First-principles data

Y4CoPd in C2/c, (110) surface, 12.7 Å film by mBEEF (remark: doubtful: it includes the strain energy of another functional's geometry) -> surface energy 0.85 J/m^2
Ca2Zn3 in Immm by BLYP -> E_form -0.37 eV/atom
Pd3Au8 in C2/m, no. 12 by r²SCAN+D3(BJ) (remark: doubtful: it includes the strain energy of another functional's geometry) -> E_form -0.10 eV/atom
Sn2Si5GeC2 in Cm, no. 8 by PBEsol -> DOS near EF (about ±0.4 eV) 0.264 states/eV per atom